[DFT-r2SCAN] Na2CdZnBr4 [No. 121], (102) facet: surface energy per unit area = 0.05 J/m2
[DFT-r2SCAN] Cr2P [No. 62], (111) facet: surface energy per unit area = 1.54 J/m2
[r2SCAN+rVV10] Ca3Pm3TlSnN2 [No. 166], (01-15) facet: surface energy per unit area = 1.35 J/m2
[DFT-r2SCAN] NbV7O8 [No. 121], (103) facet: surface energy per unit area = 1.50 J/m2